We ran r2SCAN ΔSCF on a Ga atom (with a share of the trapped electrons; neighbours O at 1.84, 1.87 and 1.98 Å; nearest metal Ga at 2.43 Å; 1.54 Å from the defect) at an O vacancy holding one H (charge -1; as H on metal; the missing O was bonded to 3 Ga; nearest metals Ga at 1.5 Å, Ga at 1.5 Å, Ga at 1.8 Å, Ga at 3.3 Å and Ga at 3.5 Å) in amorphous Ga-Zn oxide (Ga:Zn = 5:1) (remark: not checked against measurements; a learned potential made the glass; metals trap two of the electrons; without the cell's charged background, about 0.2 eV higher per unit of positive charge) and found that its Ga 2p core-level shift (CLS) from the mean Ga binding energy in the pristine film is -0.41 eV.
When a Ga atom (bonded to 1 O at 1.79 Å and 2 N at 1.84 to 1.85 Å; bonded to the added O; 0.9 Å into the GaN from the interface at the Ga face (0001) of GaN) at a Ga dangling bond (backed by three N) with added O (charge +1; 0.3 Å into the GaN from the interface at the Ga face (0001) of GaN) in a stack of SiO₂/GaN system (polar GaN orientations) is calculated with PBEsol ΔSCF on HSE06 geometries (remark: atoms' shifts narrowly missed their lab check; one small model of the interface), the Ga 2p core-level shift (CLS) referenced to the same atom in the defect-free cell is 1.57 eV, the initial-state term of ΔEB(Ga 2p) relative to the same atom in the defect-free model is 1.46 eV and the contribution of final-state screening to the gallium 2p XPS shift compared with the same atom without the defect is 0.11 eV.
We ran r2SCAN ΔSCF on a Ga atom (with a share of the trapped electrons; neighbours O at 1.87, 1.87 and 1.93 Å; nearest metal In at 2.65 Å; 3.41 Å from the defect) at interstitial H (charge -1; as a hydroxyl; nearest metals Ga at 2.4 Å, In at 2.5 Å, In at 2.6 Å, Ga at 2.9 Å and In at 3.1 Å) in amorphous indium gallium zinc oxide with an atomic ratio of In:Ga:Zn = 3:1:1 (remark: not checked against measurements; a learned potential made the glass; it may ionize in a larger cell; metals trap two of the electrons, and in HSE06 such forms are almost never as stable as charge +1; includes a lasting rearrangement of the glass; without the cell's charged background, about 0.2 eV higher per unit of positive charge) and found that its Ga 2p core-level shift (CLS) from the mean Ga binding energy in the pristine film is -0.70 eV.
We ran LAK ΔSCF on r2SCAN geometries on a Ga atom (with a share of the trapped electrons; neighbours O at 1.88, 1.97 and 1.99 Å; nearest metal Ga at 2.63 Å; 1.53 Å from the defect) at an O vacancy (charge 0; the missing O was bonded to 3 Ga; nearest metals Ga at 1.5 Å, Ga at 1.7 Å, Ga at 1.9 Å, Ga at 3.6 Å and Ga at 3.6 Å) in amorphous indium gallium oxide with an atomic In:Ga ratio of 1:5 (remark: not checked against measurements; a learned potential made the glass) and found that its Ga 2p core-level shift (CLS) from the mean Ga binding energy in the pristine film is -0.35 eV.
We ran r2SCAN ΔSCF on a Ga atom (neighbours O at 1.82, 1.85, 1.86 and 1.86 Å; nearest metal Ga at 2.94 Å; 3.04 Å from the defect) at interstitial H (charge +1; as a hydroxyl; nearest metals Zn at 2.4 Å, Zn at 2.5 Å, Ga at 2.6 Å, Zn at 2.7 Å and Ga at 3.0 Å) in amorphous gallium zinc oxide with an atomic Ga:Zn ratio of 2:1 (remark: not checked against measurements; a learned potential made the glass; includes a lasting rearrangement of the glass; without the cell's charged background, about 0.2 eV higher per unit of positive charge) and found that its Ga 2p core-level shift (CLS) from the mean Ga binding energy in the pristine film is -0.22 eV.
We ran HSE06 ΔSCF on r2SCAN geometries on a Ga atom (with a share of the trapped electrons; neighbours O at 1.84, 1.88 and 1.94 Å; nearest metal In at 2.90 Å; 1.72 Å from the defect) at an O vacancy (charge 0; the missing O was bonded to 3 In and 1 Ga; nearest metals Ga at 1.7 Å, In at 1.9 Å, In at 2.4 Å, In at 2.9 Å and In at 3.5 Å) in amorphous In-Ga-Zn oxide (In:Ga:Zn = 10:1:1) (remark: not checked against measurements; a learned potential made the glass) and found that its Ga 2p core-level shift (CLS) from the mean Ga binding energy in the pristine film is -0.37 eV.
When a Ga atom (with a share of the trapped electrons; neighbours O at 1.85, 1.86 and 1.94 Å; nearest metal In at 2.70 Å; 1.84 Å from the defect) at an O vacancy holding one H (charge -1; as H on metal; the missing O was bonded to 2 In, 1 Ga and 1 Zn; nearest metals In at 1.7 Å, Ga at 1.8 Å, Zn at 2.3 Å, In at 2.5 Å and Zn at 3.8 Å) in amorphous In-Ga-Zn oxide (In:Ga:Zn = 4:1:1) is calculated with LAK ΔSCF on r2SCAN geometries (remark: not checked against measurements; a learned potential made the glass; metals trap two of the electrons, and in HSE06 such forms are almost never as stable as charge +1; without the cell's charged background, about 0.2 eV higher per unit of positive charge), the Ga 2p core-level shift (CLS) from the mean Ga binding energy in the pristine film is -0.34 eV.
When a Ga atom (neighbours O at 1.90, 1.95, 1.95 and 2.04 Å; H at 1.70 Å; nearest metal Zn at 2.84 Å; 1.7 Å from the defect) at an O vacancy holding one H (charge +1; as H on metal; the missing O was bonded to 1 In, 1 Ga and 1 Zn; nearest metals Ga at 2.1 Å, Zn at 2.1 Å, In at 2.7 Å, Ga at 2.7 Å and Zn at 3.1 Å) in amorphous indium gallium zinc oxide with an atomic ratio of In:Ga:Zn = 1:4:1 is calculated with r2SCAN ΔSCF (remark: not checked against measurements; a learned potential made the glass; without the cell's charged background, about 0.2 eV higher per unit of positive charge), the Ga 2p core-level shift (CLS) from the mean Ga binding energy in the pristine film is -0.06 eV.
We ran PBEsol ΔSCF on r2SCAN geometries on a S–vacancy defect pair (S_O–V_Ga) in beta-gallia (C2/m, monoclinic) (charge -3, on the Ga site with 4 O at 1.84 to 1.87 Å, the Ga site with 4 O at 1.84 to 1.87 Å, the Ga site with 4 O at 1.84 to 1.87 Å and the O site with 3 Ga at 1.84 to 1.94 Å, atom: Ga with 5 O at 1.95 to 2.12 Å and 1 S at 2.23 Å, 2.2 Å from the defect) (remark: such values missed their lab check, which had only other elements) and found that its ΔEB(Ga 2p) relative to the same site in the perfect lattice is -0.93 eV and its ΔEB(Ga 2p) relative to the perfect-crystal Ga site average is -1.00 eV.
When the nearest metal to an H on metal at an O vacancy holding one H (charge +1) in amorphous In-Ga-Zn oxide (In:Ga:Zn = 3:2:1) is calculated with HSE06 ΔSCF on r2SCAN geometries (remark: not checked against measurements; a learned potential made the glass; without the cell's charged background, about 0.2 eV higher per unit of positive charge; some sites include a lasting rearrangement of the glass), the site-averaged Ga 2p CLS (13 Ga sites, site BE minus mean Ga BE in the defect-free film) is 0.11 eV, the min. ΔBE(Ga 2p) (13 Ga sites, vs. mean Ga BE of the defect-free film) is -0.47 eV, the Ga 2p core-level shift (CLS) from the mean Ga 2p BE of the defect-free film, maximum across the 13 sites that are Ga is 0.49 eV, the ΔBE(Ga 2p) vs. the defect-free film's Ga mean, avg. of the 7 sites bonded to 3 O + 1 H is 0.17 eV, the ΔBE(Ga 2p) vs. the defect-free film's Ga mean, avg. of the 6 sites bonded to 4 O + 1 H is 0.05 eV and the site-averaged In 3d CLS (10 In sites, site BE minus mean In BE in the defect-free film) is 0.08 eV.
We ran HSE06 ΔSCF on r2SCAN geometries on a Ga atom (neighbours O at 1.87, 1.92, 1.96 and 2.00 Å; H at 1.70 Å; nearest metal In at 3.05 Å; 1.7 Å from the defect) at an O vacancy with one H 2.7 Å away (charge -1; as H on metal; the missing O was bonded to 1 In and 2 Ga; the metals nearest to the vacant site are Ga at 0.8 Å, In at 2.3 Å, Ga at 2.8 Å, Ga at 3.2 Å and Ga at 3.5 Å) in amorphous indium gallium oxide with an atomic In:Ga ratio of 1:2 (remark: not checked against measurements; a learned potential made the glass; metals trap two of the electrons, and in HSE06 such forms are almost never as stable as charge +1; without the cell's charged background, about 0.2 eV higher per unit of positive charge) and found that its Ga 2p core-level shift (CLS) from the mean Ga binding energy in the pristine film is -0.29 eV.
We ran LAK ΔSCF on r2SCAN geometries on the nearest metal to an H on metal at an O vacancy holding two H (charge 0) in low-density a-InGaZnO₄ (ρ = 4.75 g/cm³) (remark: not checked against measurements; a learned potential made the glass; some sites include a lasting rearrangement of the glass) and found that its site-averaged Ga 2p CLS (8 Ga sites, site BE minus mean Ga BE in the defect-free film) is 0.01 eV, its min. ΔBE(Ga 2p) (8 Ga sites, vs. mean Ga BE of the defect-free film) is -0.22 eV, its Ga 2p core-level shift (CLS) from the mean Ga 2p BE of the defect-free film, maximum across the 8 sites that are Ga is 0.29 eV, its dispersion (1 s.d.) of gallium 2p core-level shifts among the 8 such sites occupied by gallium is 0.19 eV, its site-averaged In 3d CLS (6 In sites, site BE minus mean In BE in the defect-free film) is 0.15 eV and its min. ΔBE(In 3d) (6 In sites, vs. mean In BE of the defect-free film) is -0.12 eV.
When the nearest metal to an H on metal at an O vacancy holding two H (charge 0) in amorphous gallium zinc oxide with an atomic Ga:Zn ratio of 1:5 is calculated with r2SCAN ΔSCF (remark: not checked against measurements; a learned potential made the glass; most sites include a lasting rearrangement of the glass), the site-averaged Ga 2p CLS (6 Ga sites, site BE minus mean Ga BE in the defect-free film) is 0.07 eV, the min. ΔBE(Ga 2p) (6 Ga sites, vs. mean Ga BE of the defect-free film) is -0.12 eV, the Ga 2p core-level shift (CLS) from the mean Ga 2p BE of the defect-free film, maximum across the 6 sites that are Ga is 0.44 eV, the dispersion (1 s.d.) of gallium 2p core-level shifts among the 6 such sites occupied by gallium is 0.21 eV, the site-averaged Zn 2p CLS (10 Zn sites, site BE minus mean Zn BE in the defect-free film) is 0.30 eV and the min. ΔBE(Zn 2p) (10 Zn sites, vs. mean Zn BE of the defect-free film) is -0.10 eV.
When Be at an interstitial site (Beᵢ) in wurtzite gallium(III) nitride (charge +2, atom: Ga with 4 N at 1.87 to 2.03 Å and 1 Be at 2.26 Å, 2.3 Å from the defect) is calculated with PBEsol ΔSCF on r2SCAN geometries (remark: such values missed their lab check, which had only other elements), the ΔBE(Ga 2p) vs. defect-free bulk is 1.25 eV.
We ran PBEsol ΔSCF on HSE06 geometries on a Ga atom (bonded to 5 O at 1.86 to 2.04 Å; 2.8 Å from the defect's centre; 1.0 Å into the amorphous InGa3Zn2O8 from the interface) at interstitial O (charge 0; 0.9 Å into the amorphous InGa3Zn2O8 from the interface) in a stack of non-crystalline Al₂O₃ layer over a non-crystalline InGa₃Zn₂O₈ underlayer (remark: atoms' shifts narrowly missed their lab check; one small model of the interface) and found that its Ga 2p core-level shift (CLS) referenced to the same atom in the defect-free cell is 0.14 eV, its initial-state term of ΔEB(Ga 2p) relative to the same atom in the defect-free model is 0.17 eV and its contribution of final-state screening to the gallium 2p XPS shift compared with the same atom without the defect is -0.03 eV.
We ran LAK ΔSCF on r2SCAN geometries on the metal atom (of those within 4 Å) whose 1s level changes most at interstitial H (charge +1) in amorphous indium gallium zinc oxide with an atomic ratio of In:Ga:Zn = 1:3:6 (remark: not checked against measurements; a learned potential made the glass; without the cell's charged background, about 0.2 eV higher per unit of positive charge; some sites include a lasting rearrangement of the glass) and found that its site-averaged Ga 2p CLS (6 Ga sites, site BE minus mean Ga BE in the defect-free film) is 0.22 eV, its min. ΔBE(Ga 2p) (6 Ga sites, vs. mean Ga BE of the defect-free film) is 0.04 eV and its Ga 2p core-level shift (CLS) from the mean Ga 2p BE of the defect-free film, maximum across the 6 sites that are Ga is 0.46 eV.
When a Ga atom (bonded to 1 O at 1.83 Å and 2 As at 2.40 to 2.49 Å; 0.0 Å from the defect's centre; 0.8 Å into the In0.5Ga0.5As from the interface) at a Ga dangling bond (backed by two As and one O) (charge +1; 0.8 Å into the In0.5Ga0.5As from the interface) in a stack of Al₂O₃ on In₀.₅Ga₀.₅As(001) (cation-term.) is calculated with HSE06 ΔSCF (remark: atoms' shifts narrowly missed their lab check; one small model of the interface; the alloy is an ordered stand-in), the Ga 2p binding energy shift referenced to the average in the interior of defect-free In₀.₅Ga₀.₅As is 1.23 eV.
We ran HSE06 ΔSCF on a Ga atom (bonded to 4 O at 1.82 to 1.86 Å; 2.9 Å from the defect's centre; 0.5 Å into the amorphous InGaZn4O7 from the interface) at interstitial O (charge 0; 0.3 Å into the amorphous Al2O3 from the interface) in a stack of non-crystalline Al₂O₃ layer over a non-crystalline InGaZn₄O₇ underlayer (remark: atoms' shifts narrowly missed their lab check; one small model of the interface) and found that its Ga 2p core-level shift (CLS) referenced to the same atom in the defect-free cell is 0.01 eV.
When a Cd–Te defect pair (Cd_Ga–Te_P) in zinc blende gallium(III) phosphide (F4̄3m, cubic) (charge 0, atom: Ga with 3 P at 2.33 to 2.34 Å and 1 Te at 2.60 Å, 2.6 Å from the defect) is calculated with r2SCAN ΔSCF (remark: such values missed their lab check, which had only other elements; one k-point can split like atoms by about 0.3 eV), the ΔBE(Ga 2p) vs. defect-free bulk is 0.23 eV, the initial-state term of ΔEB(Ga 2p) (defective minus perfect crystal) is 0.25 eV and the core-hole screening component of the gallium 2p XPS chemical shift vs. the defect-free crystal is -0.02 eV.
We ran r2SCAN ΔSCF on a Ga atom (with a share of the trapped electrons; neighbours O at 1.88, 1.95 and 1.99 Å; nearest metal Ga at 2.55 Å; 1.69 Å from the defect) at an O vacancy (charge 0; the missing O was bonded to 1 In and 2 Ga; nearest metals Ga at 1.5 Å, Ga at 1.7 Å, In at 2.3 Å, In at 3.5 Å and In at 3.6 Å) in amorphous indium gallium oxide with an atomic In:Ga ratio of 1:1 (remark: not checked against measurements; a learned potential made the glass) and found that its Ga 2p core-level shift (CLS) from the mean Ga binding energy in the pristine film is -0.46 eV.
We ran r2SCAN ΔSCF on a Ga atom (with a share of the trapped electrons; neighbours O at 1.90, 1.91 and 1.94 Å; nearest metal Zn at 2.44 Å; 2.34 Å from the defect) at interstitial H (charge -1; as a hydroxyl; nearest metals Ga at 2.3 Å, Ga at 2.5 Å, Ga at 2.5 Å, Zn at 3.0 Å and Zn at 3.5 Å) in amorphous gallium zinc oxide with an atomic Ga:Zn ratio of 1:2 (remark: not checked against measurements; a learned potential made the glass; metals trap two of the electrons, and in HSE06 such forms are almost never as stable as charge +1; without the cell's charged background, about 0.2 eV higher per unit of positive charge) and found that its Ga 2p core-level shift (CLS) from the mean Ga binding energy in the pristine film is -0.78 eV.
When the metal atom (of those within 4 Å) whose 1s level changes most at an O vacancy (charge +2) in amorphous indium gallium zinc oxide with an atomic ratio of In:Ga:Zn = 2:1:2 is calculated with HSE06 ΔSCF on r2SCAN geometries (remark: not checked against measurements; a learned potential made the glass; without the cell's charged background, about 0.2 eV higher per unit of positive charge; some sites include a lasting rearrangement of the glass), the site-averaged Ga 2p CLS (4 Ga sites, site BE minus mean Ga BE in the defect-free film) is 0.50 eV, the min. ΔBE(Ga 2p) (4 Ga sites, vs. mean Ga BE of the defect-free film) is 0.27 eV, the Ga 2p core-level shift (CLS) from the mean Ga 2p BE of the defect-free film, maximum across the 4 sites that are Ga is 0.74 eV, the site-averaged In 3d CLS (15 In sites, site BE minus mean In BE in the defect-free film) is 0.60 eV, the min. ΔBE(In 3d) (15 In sites, vs. mean In BE of the defect-free film) is 0.20 eV and the In 3d core-level shift (CLS) from the mean In 3d BE of the defect-free film, maximum across the 15 sites that are In is 1.14 eV.
We ran r2SCAN ΔSCF on a Ga–Li defect pair (Ga_As–Liᵢ) in cubic gallium(III) arsenide (charge -1, atom: Ga with 4 Ga at 2.34 to 2.41 Å and 1 Li at 2.43 Å, part of the defect) (remark: such values missed their lab check, which had only other elements; one k-point can split like atoms by about 0.3 eV) and found that its ΔBE(Ga 2p) vs. defect-free bulk is -1.81 eV, its initial-state term of ΔEB(Ga 2p) (defective minus perfect crystal) is -1.42 eV and its core-hole screening component of the gallium 2p XPS chemical shift vs. the defect-free crystal is -0.39 eV.
We ran HSE06 ΔSCF on a Ga atom (bonded to 3 N at 1.99 to 2.03 Å and 1 Si at 2.53 Å; 0.0 Å from the defect's centre; 0.5 Å into the Al0.25Ga0.75N from the interface at the metal face (0001) of Al0.25Ga0.75N) at a Ga dangling bond (backed by three N) (charge -1; 0.5 Å into the Al0.25Ga0.75N from the interface at the metal face (0001) of Al0.25Ga0.75N) in a stack of Si₃N₄/Al₀.₂₅Ga₀.₇₅N system (polar Al₀.₂₅Ga₀.₇₅N orientations) (remark: atoms' shifts narrowly missed their lab check; one small model of the interface; the defect has rebonded away from its first site) and found that its Ga 2p core-level shift (CLS) referenced to the same atom in the defect-free cell is -0.40 eV.